Computed values

4H-SiC(0001), with one H on each top Si atom, after adsorbing 12.2 O per nm², removal of one surface atom as CO2(g), 0.98 nm² cell / RPBE//r2SCAN+rVV10 (remark: not checked against measurements; a rebuilt layer, which a real surface needn't reach; an upper bound; on the hexagonally stacked one of this polytype's two terraces) / minimum removal energy over the sites sampled, any ligands coming from the surface 7.08 eV
unsupported (-111) nanosheet comprising 5 cationic layers of m-ZrO2 (P21/c), nothing adsorbed on either face / r2SCAN+rVV10 (remark: not checked against measurements) / mean cation–O bond length for 2-coordinate O at the surface 1.98 Å / mean Bader charge qB of μ_2-O at the surface -1.21 e / mean cation–O bond length for 3-coordinate O at the surface 2.15 Å / mean Bader charge qB of μ_3-O at the surface -1.34 e / mean cation–O bond length for 4-coordinate O at the surface 2.20 Å / mean Bader charge qB of μ_4-O at the surface -1.37 e
I atom transfer from adsorbed SiHI to the Si-terminated Mo3Si(110) surface, leaving SiH* / r2SCAN+rVV10//rev-vdW-DF2 (remark: not checked against measurements) / ΔE of reaction with adsorbates at infinite separation -0.25 eV
CO on Ir(111) / rev-vdW-DF2 (remark: this method missed its lab check) / adsorbate binding energy (negative = attractive) -2.18 eV / ΔEf (vs. CH4(g), H2O(g), H2(g)) 0.57 eV
CF2 adsorbed on hydroxylated α-quartz SiO2(0001) with 9.7 geminal OH groups per nm², coverage 0.70 per nm², reacted: CHOF2 (with OH from the surface, on Si) / r2SCAN+rVV10 (remark: this method missed its lab check; other products may be lower) / reactive adsorption energy E_ads vs. gas-phase adsorbate (more negative = stronger binding) -1.34 eV
Al (Fm-3m), randomly placed interstitial N atoms, defect-to-lattice-site ratio 12.0:100 / DFT-PBEsol / DOS at EF 0.35 states/(eV atom)
adsorbed AlHCl2 on Al-terminated θ-CuAl2(001) / r2SCAN+rVV10//rev-vdW-DF2 (remark: the same calculation in rev-vdW-DF2 missed its lab check on binding energies) / Gibbs free energy change on adsorption (harmonic) at 200 °C and 10 Pa -0.62 eV / Gibbs free energy change on adsorption (harmonic) at 300 °C and 10 Pa -0.37 eV / Gibbs free energy change on adsorption (harmonic) at 400 °C and 10 Pa -0.12 eV
amorphous WO3 with 4.1 OH per nm² (a model of tungsten's native oxide), reaction BuPO3H2 → PC4H11O3(H)* (in which the surface's O-H bond parts, with what it took from the surface in brackets; BuPO3H2 = butylphosphonic acid), 1.46 nm² cell, gas at 10 Pa / transition-state theory on ωB97M-V//r2SCAN+rVV10 (remark: r2SCAN+rVV10 missed its lab check on sticking probabilities; no saddle was found; one patch of a glass that a learned potential made; the product can fall back, so it assumes a further step that takes 1 s) / log10 of the site-normalized net reaction rate in s⁻¹ at 150 °C, with competing channels neglected 1.9 / log10 of the site-normalized net reaction rate in s⁻¹ at 250 °C, with competing channels neglected -1.7 / log10 of the site-normalized net reaction rate in s⁻¹ at 350 °C, with competing channels neglected -4.1 / log10 of the site-normalized net reaction rate in s⁻¹ at 450 °C, with competing channels neglected -5.9
CH3I_ad → CH3_ad + I_ad on IrSi (011) (Si-terminated, axes b < a < c) / optB88-vdW//rev-vdW-DF2 (remark: not checked against measurements) / ΔE of reaction with adsorbates at infinite separation -1.70 eV
gaseous AlMe2(py), name: dimethyl(pyridine)aluminium / ωB97M-V//ωB97X-D3(BJ) (remark: not checked against measurements) / adiabatic IE 4.90 eV
β-Si3N4(0001) with 6.0 OH and 6.0 NH per nm², carrying the product of Mo(CO)6 → Mo(CO)5* + CO, reaction Mo(CO)5* + H2 → Mo(CO)5(H2) (which leaves the surface), cell footprint 1.50 nm², gas pressure set to 10 Pa / transition-state theory on optB88-vdW//r2SCAN+rVV10 (remark: not checked against measurements; the slab has a lower form) / decadic logarithm of the rate constant for release of the gaseous product from the surface in s⁻¹ at 250 °C 12.7
adsorbed palladium cluster of 6 atoms on the clean Ta-terminated θ-TaN(0001) surface, lowest-energy structure found, unreacted with the surface / RPBE (remark: the same calculation in r2SCAN+rVV10 missed its lab check; a larger cell may hold a lower, longer shape; this method wrongly makes the bulk metal magnetic) / E_f/atom, referenced to the bulk metal -1.16 eV
clean (100)-oriented TiN surface, bis(tert-butylimido)bis(dimethylamido)molybdenum adsorbed on a full inhibitor layer of butanal (bound by butanal → C4H7O* + ½ H2; 5.6 per nm²), less one molecule per cell,, supercell area of 1.78 nm² / r2SCAN+rVV10 / shortest distance from the molecule's Mo to an inhibitor's H 3.34 Å / Mo height of the precursor above the pristine layer's top heavy atom 2.3 Å / net Bader charge of the adsorbed molecule 0.01 e
amorphous In-Ga-Zn oxide (In:Ga:Zn = 1:2:1), Ga atom (bonded to 4 O at 1.85 to 1.91 Å), defect-free, quenched sample 3 / HSE06 on r2SCAN geometries (remark: such values missed their lab check; a learned potential made the glass) / ⁷¹Ga quadrupolar coupling constant C_Q 19.6 MHz
one Cd atom on free-standing monolayer h-BN with a six-atom hole (one ring), at the site where it adsorbs / r2SCAN+rVV10 / Bader charge of Cd 0.75 e / Hirshfeld magnetic moment of Cd 0.36 Bohr magnetons / total magnetic moment 2 Bohr magnetons / r_min(Cd–N) 2.21 Å
TiO2 (rutile), (110) film clamped to the lattice of SnO2, space group Ima2, the ideal rutile cell's axes a ≤ b / DFT-PBEsol (remark: not checked against measurements; undoped rutile TiO2 comes out much too soft) / average polar displacement of Ti along a 0.000 Å / average polar displacement of Ti along b 0.000 Å / site-averaged Ti polar displacement δc 0.322 Å
gallium nitride (GaN), H_i-F_N complex, global-minimum configuration found for each charge state / hybrid DFT (HSE06) (remark: the pair may not be bound; not checked against measurements) / defect level E(+3/+1) − Ev, hydrostatic strain with ΔV/V₀ = -1.5% 1.154 eV / defect level E(+3/+1) − Ev, hydrostatic strain with ΔV/V₀ = +1.5% 1.232 eV / (+3/+1) charge transition level above the VBM at -2% biaxial strain in the (001) plane 1.038 eV / (+3/+1) charge transition level above the VBM at +2% biaxial strain in the (001) plane 1.214 eV / ε(+3/+1) − E_VBM for the lowest-energy orientation under [100] uniaxial stress at -1% strain 1.106 eV / ε(+3/+1) − E_VBM for the lowest-energy orientation under [100] uniaxial stress at +1% strain 1.169 eV
sapphire (Al2O3), P_O center, q = +5, P relaxed into a vacancy–P_i-like complex, phonon–electron scattering omitted, n_def = 1 × 10^20 cm^-3 / PBEsol (partly with r2SCAN force constants) + T-matrix and Boltzmann transport (remark: the same calculation in r2SCAN missed its lab check on dopants that give free carriers) / mean rate of pure mass-difference scattering of phonons by defects at 2 THz 0.025 ns⁻¹ / mean rate of pure mass-difference scattering of phonons by defects at 3 THz 0.14 ns⁻¹ / mean rate of pure mass-difference scattering of phonons by defects at 4 THz 0.49 ns⁻¹ / mean rate of pure mass-difference scattering of phonons by defects at 6 THz 4.1 ns⁻¹ / mean rate of pure mass-difference scattering of phonons by defects at 8 THz 14 ns⁻¹ / mean rate of pure mass-difference scattering of phonons by defects at 12 THz 27 ns⁻¹
thiophene adsorbed on diamond(100)-(2×1), with one H on each dimer atom, intact molecule, surface coverage 0.99 nm^-2 / ωB97M-V//r2SCAN+rVV10 (remark: not checked against measurements) / electronic adsorption energy ΔE_ads, exothermic negative -0.45 eV
dimerized Si(100)-(2×1) surface saturated with one H atom per dimer atom, reaction Si3H8 → SiH(SiH3)2* + H* (opening one of the surface's Si-Si bonds), supercell area of 1.18 nm² / r2SCAN+rVV10 (remark: not checked against measurements) / reaction energy before product desorption, relative to the separated reactants -0.43 eV
gas-phase reaction GaMe2(iPr) → GaHMe2 + propene / PBE0-D3(BJ) (remark: the same calculation in ωB97M-V missed its lab check) / one-step activation enthalpy at 298 K 140.0 kJ/mol / one-step activation entropy at 298 K and 1 bar -24 J/(mol K)
the gas-phase protolysis Ir(MeCp)(chd) + HCl → Ir(chd)Cl + MeCpH, MeCpH: 1-methylcyclopentadiene, chd: 1,3-cyclohexadiene / r2SCAN-D4//ωB97X-D3(BJ) (remark: the same calculation in ωB97M-V missed its lab check on transition metals' reaction enthalpies) / H(products) − H(reactants) at 298 K 87.2 kJ/mol
amorphous indium zinc oxide with an atomic In:Zn ratio of 5:1, In atom (bonded to 6 O; to 5 O without the defect; 2.61 Å from the defect) at interstitial H (charge -1; as a hydroxyl; nearest metals In at 2.5 Å, In at 2.6 Å, In at 2.6 Å, In at 2.7 Å and In at 3.0 Å) / HSE06 on r2SCAN geometries (remark: such values missed their lab check, which had only other elements; a learned potential made the glass; it may ionize in a larger cell; metals trap two of the electrons, and in HSE06 such forms are almost never as stable as charge +1; includes a lasting rearrangement of the glass) / ¹¹⁵In C_Q 244 MHz
the aqueous oxidation of the Ge-Ge bond of GeH(GeH3)(OH)-GeH3 (a cluster model of germanium) by peracetic acid, 3 further explicit waters, etchant at 1 mol/L, multistep oxidation / ωB97M-V/C-PCM//B3LYP-D4 (remark: this method missed its lab check; in ωB97M-V/SMD it lies below a neighboring minimum, so is no barrier from that side) / free energy at 25 °C of the second activated complex (2 hydrogen transfers) relative to the sum of the individual reactant free energies 89.4 kJ/mol